formula & functional & remark & net atomic charge of Mo in the product from Hirshfeld population analysis [e] \\
\hline
gas-phase CH$_{4}$ activation by Mo(C$_{6}$H$_{6}$)(CO)$_{2}$ through oxidative addition to yield MoH(C$_{6}$H$_{6}$)(CH$_{3}$)(CO)$_{2}$ & ωB97X-D3(BJ) & the path may end in a higher isomer of the product & 0.30 \\
gas-phase CH$_{3}$OH activation by MoBr$_{4}$ through oxidative addition to yield MoH(CH$_{3}$O)Br$_{4}$ & ωB97X-D3(BJ) & - & 0.62 \\